First-principles data

According to r2SCAN, an O atom (bonded to 1 In, 1 Ga and 1 Zn; 2.86 Å from the defect) at an O vacancy holding one H (charge -1; as H on metal; the missing O was bonded to 1 In and 3 Zn; nearest metals Zn at 1.7 Å, Zn at 1.9 Å, In at 2.0 Å, Zn at 2.1 Å and Zn at 3.3 Å) in amorphous InGaZnO_x (In/Ga/Zn molar ratio 3/1/2) (remark: not checked against measurements; a learned potential made the glass; it may ionize in a larger cell; metals trap two of the electrons, and in HSE06 such forms are almost never as stable as charge +1; without the cell's charged background, about 0.2 eV higher per unit of positive charge; with the core hole its sign may differ) has an initial-state O 1s binding energy relative to the average for oxygen in the defect-free film of -0.38 eV and a ΔEB(O 1s, initial state) with respect to the same site in the defect-free cell of 0.05 eV. According to r2SCAN, an O atom (bonded to 3 Ga and 1 Zn; 3.38 Å from the defect) at an O vacancy (charge +2; the missing O was bonded to 2 Ga and 1 Zn; nearest metals Ga at 1.8 Å, Zn at 2.4 Å, Ga at 2.5 Å, Ga at 3.2 Å and Ga at 3.5 Å) in amorphous Ga-Zn-O with Ga:Zn = 5:1 (remark: not checked against measurements; a learned potential made the glass; without the cell's charged background, about 0.2 eV higher per unit of positive charge; with the core hole its sign may differ) has an initial-state O 1s binding energy relative to the average for oxygen in the defect-free film of 0.28 eV and a ΔEB(O 1s, initial state) with respect to the same site in the defect-free cell of 0.34 eV. At the r2SCAN level, an O atom (bonded to 3 Ga; 3.85 Å from the defect) at interstitial H (charge -1; as a hydroxyl; nearest metals Ga at 2.4 Å, Ga at 2.5 Å, Ga at 2.5 Å, Ga at 2.7 Å and Ga at 2.8 Å) in amorphous In-Ga-O with In:Ga = 1:5 (remark: not checked against measurements; a learned potential made the glass; metals trap two of the electrons, and in HSE06 such forms are almost never as stable as charge +1; without the cell's charged background, about 0.2 eV higher per unit of positive charge; with the core hole its sign may differ) shows an initial-state O 1s binding energy relative to the average for oxygen in the defect-free film of 0.25 eV and a ΔEB(O 1s, initial state) with respect to the same site in the defect-free cell of -0.43 eV. At the r2SCAN level, an O atom (bonded to 1 In, 2 Ga and 1 Zn; 2.96 Å from the defect) at an O vacancy holding one H (charge -1; as H on metal; the missing O was bonded to 3 Ga; nearest metals Ga at 1.7 Å, Ga at 1.7 Å, Ga at 1.7 Å, Ga at 3.5 Å and Ga at 3.7 Å) in amorphous In-Ga-Zn oxide (In:Ga:Zn = 1:4:1) (remark: not checked against measurements; a learned potential made the glass; metals trap two of the electrons, and in HSE06 such forms are almost never as stable as charge +1; without the cell's charged background, about 0.2 eV higher per unit of positive charge; with the core hole its sign may differ) shows an initial-state O 1s binding energy relative to the average for oxygen in the defect-free film of -0.36 eV and a ΔEB(O 1s, initial state) with respect to the same site in the defect-free cell of -0.33 eV. At the r2SCAN level, an O atom (bonded to 3 In and 1 Zn; 3.15 Å from the defect) at an O vacancy with one H 2.6 Å away (charge -1; as H on metal; the missing O was bonded to 2 In and 2 Zn; the metals nearest to the vacant site are Zn at 1.6 Å, In at 1.9 Å, In at 2.1 Å, Zn at 2.5 Å and Zn at 3.5 Å) in amorphous InGaZnO_x (In/Ga/Zn molar ratio 2/1/1) (remark: not checked against measurements; a learned potential made the glass; metals trap two of the electrons, and in HSE06 such forms are almost never as stable as charge +1; without the cell's charged background, about 0.2 eV higher per unit of positive charge; with the core hole its sign may differ) shows an initial-state O 1s binding energy relative to the average for oxygen in the defect-free film of 0.41 eV and a ΔEB(O 1s, initial state) with respect to the same site in the defect-free cell of 0.31 eV. According to r2SCAN, an O atom (bonded to 3 In; 2.72 Å from the defect) at interstitial H (charge -1; as H on metal; nearest metals In at 1.9 Å, In at 1.9 Å, In at 2.4 Å, In at 3.1 Å and In at 3.2 Å) in amorphous In-Ga-O with In:Ga = 3:1 (remark: not checked against measurements; a learned potential made the glass; usually not the lowest form at this charge; without the cell's charged background, about 0.2 eV higher per unit of positive charge; with the core hole its sign may differ) has an initial-state O 1s binding energy relative to the average for oxygen in the defect-free film of -0.05 eV and a ΔEB(O 1s, initial state) with respect to the same site in the defect-free cell of 0.04 eV. At the r2SCAN level, an O atom (bonded to 2 In and 1 Ga; 3.02 Å from the defect) at an O vacancy (charge +2; the missing O was bonded to 1 In and 2 Ga; nearest metals In at 2.2 Å, Ga at 2.4 Å, Ga at 2.8 Å, Ga at 2.9 Å and Zn at 3.0 Å) in amorphous InGaZnO_x (In/Ga/Zn molar ratio 1/3/2) (remark: not checked against measurements; a learned potential made the glass; without the cell's charged background, about 0.2 eV higher per unit of positive charge; with the core hole its sign may differ) shows an initial-state O 1s binding energy relative to the average for oxygen in the defect-free film of -0.26 eV and a ΔEB(O 1s, initial state) with respect to the same site in the defect-free cell of -0.06 eV. At the r2SCAN level, an O atom (bonded to 1 Ga and 2 Zn; 3.11 Å from the defect) at interstitial H (charge +1; as a hydroxyl; nearest metals Zn at 2.4 Å, Zn at 2.5 Å, Zn at 2.5 Å, Zn at 2.6 Å and Zn at 2.6 Å) in amorphous Ga-Zn-O with Ga:Zn = 1:5 (remark: not checked against measurements; a learned potential made the glass; without the cell's charged background, about 0.2 eV higher per unit of positive charge; with the core hole its sign may differ) shows an initial-state O 1s binding energy relative to the average for oxygen in the defect-free film of -0.16 eV and a ΔEB(O 1s, initial state) with respect to the same site in the defect-free cell of 0.09 eV. At the r2SCAN level, an O atom (bonded to 3 Ga; 3.36 Å from the defect) at interstitial H (charge -1; as a hydroxyl; nearest metals Ga at 2.5 Å, Ga at 2.5 Å, Ga at 2.7 Å, Ga at 3.2 Å and Ga at 3.2 Å) in amorphous Ga2O3 (remark: not checked against measurements; a learned potential made the glass; metals trap two of the electrons; without the cell's charged background, about 0.2 eV higher per unit of positive charge; with the core hole its sign may differ) shows an initial-state O 1s binding energy relative to the average for oxygen in the defect-free film of -0.05 eV and a ΔEB(O 1s, initial state) with respect to the same site in the defect-free cell of -0.58 eV. At the r2SCAN level, an O atom (bonded to 1 In and 2 Ga; to 2 In and 2 Ga without the defect; 2.13 Å from the defect) at an O vacancy holding one H (charge +1; as H on metal; the missing O was bonded to 1 In and 2 Ga; nearest metals Ga at 1.9 Å, In at 2.2 Å, Ga at 2.3 Å, Ga at 3.1 Å and Ga at 3.7 Å) in amorphous In-Ga oxide (In:Ga = 1:2) (remark: not checked against measurements; a learned potential made the glass; without the cell's charged background, about 0.2 eV higher per unit of positive charge; with the core hole its sign may differ) shows an initial-state O 1s binding energy relative to the average for oxygen in the defect-free film of 0.14 eV and a ΔEB(O 1s, initial state) with respect to the same site in the defect-free cell of 0.23 eV. According to r2SCAN, an O atom (bonded to 2 In and 1 Ga; 3.21 Å from the defect) at an O vacancy holding one H (charge -1; as H on metal; the missing O was bonded to 1 In and 2 Ga; nearest metals Ga at 1.7 Å, Ga at 1.9 Å, In at 1.9 Å, In at 3.2 Å and In at 3.3 Å) in amorphous In-Ga-O with In:Ga = 2:1 (remark: not checked against measurements; a learned potential made the glass; it may ionize in a larger cell; metals trap two of the electrons, and in HSE06 such forms are almost never as stable as charge +1; without the cell's charged background, about 0.2 eV higher per unit of positive charge; with the core hole its sign may differ) has an initial-state O 1s binding energy relative to the average for oxygen in the defect-free film of -0.38 eV and a ΔEB(O 1s, initial state) with respect to the same site in the defect-free cell of -0.11 eV. According to r2SCAN, an O atom (neighbours In at 2.11 Å (which has 6 O), In at 2.11 Å (5 O), In at 2.15 Å (6 O); 2.52 Å from the defect) at an O vacancy holding one H (charge -1; as H on metal; the missing O was bonded to 2 In and 2 Zn; nearest metals Zn at 1.8 Å, Zn at 2.0 Å, In at 2.1 Å, In at 2.6 Å and Zn at 3.8 Å) in amorphous InGaZnO4 (remark: not checked against measurements; a learned potential made the glass; it may ionize in a larger cell; metals trap two of the electrons, and in HSE06 such forms are almost never as stable as charge +1; without the cell's charged background, about 0.2 eV higher per unit of positive charge; with the core hole its sign may differ) has an initial-state O 1s binding energy relative to the average for oxygen in the defect-free film of -0.78 eV and a ΔEB(O 1s, initial state) with respect to the same site in the defect-free cell of -0.51 eV. At the r2SCAN level, an O atom (bonded to 1 In, 1 Ga and 1 Zn; 1.76 Å from the defect) at interstitial H (charge -1; as a hydroxyl; nearest metals Zn at 2.4 Å, Ga at 2.4 Å, In at 2.6 Å, In at 2.8 Å and Zn at 3.0 Å) in amorphous InGaZnO_x (In/Ga/Zn molar ratio 2/1/3) (remark: not checked against measurements; a learned potential made the glass; metals trap two of the electrons, and in HSE06 such forms are almost never as stable as charge +1; without the cell's charged background, about 0.2 eV higher per unit of positive charge; with the core hole its sign may differ) shows an initial-state O 1s binding energy relative to the average for oxygen in the defect-free film of -0.05 eV and a ΔEB(O 1s, initial state) with respect to the same site in the defect-free cell of 0.09 eV. According to r2SCAN, an O atom (bonded to 4 Zn; 3.66 Å from the defect) at interstitial H (charge +1; as a hydroxyl; nearest metals Zn at 2.4 Å, Zn at 2.4 Å, Zn at 2.6 Å, In at 2.6 Å and In at 2.9 Å) in amorphous In-Zn oxide (In:Zn = 1:3) (remark: not checked against measurements; a learned potential made the glass; without the cell's charged background, about 0.2 eV higher per unit of positive charge; with the core hole its sign may differ) has an initial-state O 1s binding energy relative to the average for oxygen in the defect-free film of 0.65 eV and a ΔEB(O 1s, initial state) with respect to the same site in the defect-free cell of 0.08 eV. At the r2SCAN level, an O atom (bonded to 3 In; 3.92 Å from the defect) at interstitial H (charge +1; as a hydroxyl; nearest metals Ga at 2.6 Å, In at 2.6 Å, In at 2.8 Å, In at 3.0 Å and In at 3.3 Å) in amorphous InGaZnO_x (In/Ga/Zn molar ratio 4/1/1) (remark: not checked against measurements; a learned potential made the glass; the structure isn't a minimum in HSE06; includes a lasting rearrangement of the glass; without the cell's charged background, about 0.2 eV higher per unit of positive charge; with the core hole its sign may differ) shows an initial-state O 1s binding energy relative to the average for oxygen in the defect-free film of 0.34 eV and a ΔEB(O 1s, initial state) with respect to the same site in the defect-free cell of 0.37 eV. At the r2SCAN level, an O atom (bonded to 3 In; 3.72 Å from the defect) at two interstitial H from a split H2 (charge 0; as one H on metal and a hydroxyl; the metals nearest to either H are Zn at 1.6 Å, Zn at 2.4 Å, In at 2.5 Å, Zn at 2.6 Å and In at 2.7 Å) in amorphous In-Zn-O with In:Zn = 2:1 (remark: not checked against measurements; a learned potential made the glass; with the core hole its sign may differ) shows an initial-state O 1s binding energy relative to the average for oxygen in the defect-free film of 0.21 eV and a ΔEB(O 1s, initial state) with respect to the same site in the defect-free cell of 0.12 eV. According to r2SCAN, an O atom (neighbours Ga at 1.93 Å (which has 3 O), In at 2.06 Å (5 O), In at 2.08 Å (4 O); 2.99 Å from the defect) at an O vacancy (charge 0; the missing O was bonded to 1 In, 1 Ga and 1 Zn; nearest metals Ga at 1.7 Å, Zn at 1.8 Å, Zn at 2.6 Å, In at 2.9 Å and Ga at 3.7 Å) in amorphous InGaZnO_x (In/Ga/Zn molar ratio 2/1/2) (remark: not checked against measurements; a learned potential made the glass; with the core hole its sign may differ) has an initial-state O 1s binding energy relative to the average for oxygen in the defect-free film of 0.10 eV and a ΔEB(O 1s, initial state) with respect to the same site in the defect-free cell of -0.42 eV. According to r2SCAN, an O atom (bonded to 3 In; 3.36 Å from the defect) at interstitial H (charge -1; as H on metal; nearest metals In at 1.9 Å, In at 2.0 Å, In at 2.8 Å, In at 3.3 Å and In at 3.6 Å) in non-crystalline In2O3 (remark: not checked against measurements; a learned potential made the glass; usually not the lowest form at this charge; without the cell's charged background, about 0.2 eV higher per unit of positive charge; with the core hole its sign may differ) has an initial-state O 1s binding energy relative to the average for oxygen in the defect-free film of -0.23 eV and a ΔEB(O 1s, initial state) with respect to the same site in the defect-free cell of -0.03 eV. At the r2SCAN level, an O atom (neighbours Ga at 1.83 Å (which has 4 O), Zn at 1.94 Å (4 O), In at 2.35 Å (6 O), In at 2.50 Å (6 O); 2.53 Å from the defect) at an O vacancy (charge +2; the missing O was bonded to 2 In and 1 Ga; nearest metals Ga at 2.3 Å, In at 2.5 Å, In at 2.6 Å, Zn at 2.9 Å and In at 3.1 Å) in amorphous InGaZnO_x (In/Ga/Zn molar ratio 3/2/1) (remark: not checked against measurements; a learned potential made the glass; without the cell's charged background, about 0.2 eV higher per unit of positive charge; with the core hole its sign may differ) shows an initial-state O 1s binding energy relative to the average for oxygen in the defect-free film of 0.36 eV and a ΔEB(O 1s, initial state) with respect to the same site in the defect-free cell of 0.56 eV. At the r2SCAN level, an O atom (bonded to 1 In, 1 Ga and 2 Zn; 3.75 Å from the defect) at interstitial H (charge -1; as a hydroxyl; nearest metals Zn at 2.5 Å, Zn at 2.6 Å, In at 2.7 Å, In at 2.8 Å and In at 3.1 Å) in amorphous InGaZnO_x (In/Ga/Zn molar ratio 1/3/6) (remark: not checked against measurements; a learned potential made the glass; metals trap two of the electrons, and in HSE06 such forms are almost never as stable as charge +1; without the cell's charged background, about 0.2 eV higher per unit of positive charge; with the core hole its sign may differ) shows an initial-state O 1s binding energy relative to the average for oxygen in the defect-free film of 0.13 eV and a ΔEB(O 1s, initial state) with respect to the same site in the defect-free cell of 0.09 eV. According to r2SCAN, an O atom (bonded to 2 Ga and 1 Zn; 3.15 Å from the defect) at an O vacancy holding one H (charge -1; as H on metal; the missing O was bonded to 3 Ga; nearest metals Ga at 1.5 Å, Ga at 1.7 Å, Ga at 2.1 Å, Zn at 3.6 Å and Ga at 3.6 Å) in amorphous Ga-Zn-O with Ga:Zn = 2:1 (remark: not checked against measurements; a learned potential made the glass; metals trap two of the electrons; without the cell's charged background, about 0.2 eV higher per unit of positive charge; with the core hole its sign may differ) has an initial-state O 1s binding energy relative to the average for oxygen in the defect-free film of -0.18 eV and a ΔEB(O 1s, initial state) with respect to the same site in the defect-free cell of -0.45 eV. At the r2SCAN level, an O atom (bonded to 3 In and 1 Zn; 3.69 Å from the defect) at an O vacancy holding one H (charge -1; as H on metal; the missing O was bonded to 1 In, 1 Ga and 1 Zn; nearest metals In at 1.8 Å, Zn at 2.1 Å, Ga at 2.3 Å, In at 3.2 Å and In at 3.3 Å) in amorphous In-Ga-Zn oxide (In:Ga:Zn = 2:3:1) (remark: not checked against measurements; a learned potential made the glass; it may ionize in a larger cell; metals trap two of the electrons, and in HSE06 such forms are almost never as stable as charge +1; includes a lasting rearrangement of the glass; without the cell's charged background, about 0.2 eV higher per unit of positive charge; with the core hole its sign may differ) shows an initial-state O 1s binding energy relative to the average for oxygen in the defect-free film of -0.53 eV and a ΔEB(O 1s, initial state) with respect to the same site in the defect-free cell of -0.27 eV. According to r2SCAN, an O atom (bonded to 4 Zn; 3.07 Å from the defect) at an O vacancy holding one H (charge -1; as H on metal; the missing O was bonded to 1 Ga and 2 Zn; nearest metals Zn at 1.4 Å, Ga at 1.8 Å, Zn at 2.0 Å, Zn at 3.4 Å and In at 3.6 Å) in amorphous InGaZnO_x (In/Ga/Zn molar ratio 1/1/4) (remark: not checked against measurements; a learned potential made the glass; it may ionize in a larger cell; metals trap two of the electrons, and in HSE06 such forms are almost never as stable as charge +1; without the cell's charged background, about 0.2 eV higher per unit of positive charge; with the core hole its sign may differ) has an initial-state O 1s binding energy relative to the average for oxygen in the defect-free film of -0.72 eV and a ΔEB(O 1s, initial state) with respect to the same site in the defect-free cell of -0.13 eV. According to r2SCAN, an O atom (bonded to 1 Ga and 2 Zn; to 2 Ga and 1 Zn without the defect; 2.79 Å from the defect) at interstitial H (charge -1; as H on metal; nearest metals Ga at 1.6 Å, Ga at 2.5 Å, Zn at 2.7 Å, Ga at 2.8 Å and Zn at 3.0 Å) in amorphous Ga-Zn-O with Ga:Zn = 1:1 (remark: not checked against measurements; a learned potential made the glass; usually not the lowest form at this charge; includes a lasting rearrangement of the glass; without the cell's charged background, about 0.2 eV higher per unit of positive charge; with the core hole its sign may differ) has an initial-state O 1s binding energy relative to the average for oxygen in the defect-free film of -0.63 eV and a ΔEB(O 1s, initial state) with respect to the same site in the defect-free cell of -0.43 eV.